Calculations on (Lu, Nb) co-doped monoclinic HfO₂ (P21/c) with 12.5% Lu and 12.5% Nb on the cation sites (0 GPa, Hf₂₄Lu₄Nb₄O₆₄ quasirandom supercell, single configuration) with hybrid DFT (HSE06) (remark: not checked against measurements) yield an average high-frequency dielectric constant ε∞ of 4.39.
Calculations on nitrogen-doped t-HfO₂ (P42/nmc), anion-site dopant fraction 3.12%, compensating oxygen-vacancy fraction 1.56% of O sites (sharing the in-plane lattice of the polar phase's (111) film at +2% biaxial strain, in the orientation where its own energy is lowest, Hf₃₂O₆₁N₂ computational cell) with DFT (PBEsol) (remark: not checked against measurements; the tetragonal cell is distorted, and is tetragonal only on average) yield an average high-frequency dielectric constant ε∞ of 5.22.
With r2SCAN+rVV10, we obtain for tetragonal (P42/nmc) Hf0.5Zr0.5O2 (clamped to the polar phase's (111) plane at -1% biaxial strain, in its own lowest orientation, one quasi-random Hf16Zr16O64 cell) (remark: not checked against measurements) an average high-frequency dielectric constant ε∞ of 4.94.
Calculations on tetragonal (P42/nmc) ZrO2 with Ga on 12.5% of the cation sites and Ta on 12.5% of the cation sites (stress-free, one quasi-random Zr24Ga4Ta4O64 cell) with DFT (PBEsol) (remark: not checked against measurements; the tetragonal cell is distorted, and is tetragonal only on average) yield an average high-frequency dielectric constant ε∞ of 5.50.
With hybrid DFT (HSE06), we obtain for tetragonal P42/nmc ZrO₂ with Al and V substituting 6.25% and 6.25% of the cations, respectively (0 GPa, Zr₂₈Al₂V₂O₆₄ quasirandom supercell, single configuration) (remark: not checked against measurements; the tetragonal cell is distorted, and is tetragonal only on average) an average high-frequency dielectric constant ε∞ of 4.65.
Calculations on polar orthorhombic (Pca21) ZrO2 with Al on 6.25% of the cation sites, Ga on 6.25% of the cation sites and compensating vacancies on 3.12% of the O sites (stress-free, one quasi-random Zr28Al2Ga2O62 cell) with r2SCAN+rVV10 (remark: not checked against measurements; the polar phase is strongly distorted) yield an average high-frequency dielectric constant ε∞ of 4.82.
With DFT (r2SCAN), we obtain for Al-doped tetragonal (P42/nmc) Hf₀.₅Zr₀.₅O₂ with Al on 12.5% of cation sites and compensating vacancies on 3.12% of O sites (0 GPa, Hf₁₄Zr₁₄Al₄O₆₂ quasirandom supercell, single configuration) (remark: not checked against measurements; the tetragonal cell is distorted, and is tetragonal only on average) an average high-frequency dielectric constant ε∞ of 4.67.
With hybrid DFT (HSE06), we obtain for tetragonal P42/nmc Hf₀.₅Zr₀.₅O₂ with La and Ta substituting 6.25% and 6.25% of the cations, respectively (0 GPa, Hf₁₄Zr₁₄La₂Ta₂O₆₄ quasirandom supercell, single configuration) (remark: not checked against measurements) an average high-frequency dielectric constant ε∞ of 4.60.
Calculations on Al- and Ta-codoped o-HfO₂ (Pca2₁), Al at 3.12% and Ta at 3.12% of the cation sublattice (0 GPa, Hf₃₀AlTaO₆₄ quasirandom supercell, single configuration) with hybrid DFT (HSE06) (remark: not checked against measurements) yield an average high-frequency dielectric constant ε∞ of 4.42.
Calculations on tetragonal (P42/nmc) ZrO2 with Cr on 12.5% of the cation sites and compensating vacancies on 3.12% of the O sites (stress-free, one quasi-random Zr28Cr4O62 cell) with hybrid DFT (HSE06) (remark: not checked against measurements; the tetragonal cell is distorted, and is tetragonal only on average) yield an average high-frequency dielectric constant ε∞ of 4.73.
Calculations on (Ga, Ta) co-doped monoclinic ZrO₂ (P21/c) with 3.12% Ga and 3.12% Ta on the cation sites (0 GPa, Zr₃₀GaTaO₆₄ quasirandom supercell, single configuration) with DFT (PBEsol) (remark: not checked against measurements) yield an average high-frequency dielectric constant ε∞ of 5.32.
Calculations on tetragonal P42/nmc ZrO₂ with Sr and Ta substituting 3.12% and 6.25% of the cations, respectively (0 GPa, Zr₂₉Ta₂SrO₆₄ quasirandom supercell, single configuration) with DFT (r2SCAN) (remark: not checked against measurements; the tetragonal cell is distorted, and is tetragonal only on average) yield an average high-frequency dielectric constant ε∞ of 5.05.
Calculations on Al- and Nb-codoped o-HfO₂ (Pca2₁), Al at 3.12% and Nb at 3.12% of the cation sublattice (0 GPa, Hf₃₀AlNbO₆₄ quasirandom supercell, single configuration) with r2SCAN+rVV10 (remark: not checked against measurements) yield an average high-frequency dielectric constant ε∞ of 4.76.
With DFT (PBEsol), we obtain for monoclinic P21/c Hf₀.₅Zr₀.₅O₂ doped with 6.25% Ti on the cation sites (0 GPa, Hf₁₅Zr₁₅Ti₂O₆₄ quasirandom supercell, single configuration) (remark: not checked against measurements) an average high-frequency dielectric constant ε∞ of 5.26.
Calculations on tetragonal P42/nmc HfO₂ with Lu and Ta substituting 3.12% and 3.12% of the cations, respectively (0 GPa, Hf₃₀LuTaO₆₄ quasirandom supercell, single configuration) with DFT (PBEsol) (remark: not checked against measurements; the cell is held, and may deform if free) yield an average high-frequency dielectric constant ε∞ of 5.18.
With r2SCAN+rVV10, we obtain for tetragonal (P42/nmc) HfO2 with Si on 12.5% of the cation sites, with the dopants filling adjacent cation planes in turn, normal to the polar phase's b axis (stress-free, Hf28Si4O64 cell) (remark: not checked against measurements) an average high-frequency dielectric constant ε∞ of 4.62.
Calculations on the tetragonal polymorph of HfO₂ (P42/nmc) (lattice-matched to the polar phase's (011) plane under 0% biaxial strain, in its own preferred orientation by energy) with DFT (r2SCAN) (remark: not checked against measurements) yield an average high-frequency dielectric constant ε∞ of 4.72.
With DFT (PBEsol), we obtain for polar orthorhombic (Pca21) HfO2 with Al on 12.5% of the cation sites, Ge on 6.25% of the cation sites and compensating vacancies on 3.12% of the O sites (stress-free, one quasi-random Hf26Al4Ge2O62 cell) (remark: not checked against measurements; the polar phase is strongly distorted; the cell is held, and may deform if free) an average high-frequency dielectric constant ε∞ of 4.87.
Calculations on tetragonal (P42/nmc) ZrO2 with Sm on 12.5% of the cation sites and compensating vacancies on 3.12% of the O sites (stress-free, one quasi-random Zr28Sm4O62 cell) with r2SCAN+rVV10 (remark: not checked against measurements; the cell is held, and may deform if free) yield an average high-frequency dielectric constant ε∞ of 4.98.
With r2SCAN+rVV10, we obtain for HfO₂, tetragonal, S.G. P42/nmc, 18.8% of cation sites occupied by Ge (0 GPa, Hf₂₆Ge₆O₆₄ quasirandom supercell, single configuration) (remark: not checked against measurements; the tetragonal cell is distorted, and is tetragonal only on average) an average high-frequency dielectric constant ε∞ of 4.60.
With DFT (PBEsol), we obtain for ZrO₂, tetragonal, S.G. P42/nmc, 6.25% of cation sites occupied by Ti (+3% biaxial strain relative to the polar phase's (111) plane, lowest-energy orientation for this phase, one Zr₃₀Ti₂O₆₄ SQS cell) (remark: not checked against measurements; the tetragonal cell is distorted, and is tetragonal only on average) an average high-frequency dielectric constant ε∞ of 5.54.
Calculations on Hf₀.₅Zr₀.₅O₂:C (Pca2₁, C on 12.5% of cation sites) (0 GPa, Hf₁₄Zr₁₄C₄O₆₄ quasirandom supercell, single configuration) with hybrid DFT (HSE06) (remark: not checked against measurements) yield an average high-frequency dielectric constant ε∞ of 4.24.
With DFT (LDA), we obtain for tetragonal (P42/nmc) HfO2 with Ce on 12.5% of the cation sites (stress-free, one quasi-random Hf28Ce4O64 cell) (remark: not checked against measurements; the tetragonal cell is distorted, and is tetragonal only on average) an average high-frequency dielectric constant ε∞ of 5.58.
Calculations on Ge- and Ti-codoped o-Hf₀.₅Zr₀.₅O₂ (Pca2₁), Ge at 3.12% and Ti at 3.12% of the cation sublattice (0 GPa, Hf₁₅Zr₁₅GeTiO₆₄ quasirandom supercell, single configuration) with DFT (LDA) (remark: not checked against measurements) yield an average high-frequency dielectric constant ε∞ of 5.39.